| Formula | Space group | Case | Functional | Volume [A^3/atom] |
|---|---|---|---|---|
| Ti2TaNbRu4 | P4/mmm | superlattice, 2/2 stacking | PBE | 15.3 |
| BaSrCd4As4 | P-3m1 | 1 + 1 superlattice | r²SCAN | 26.8 |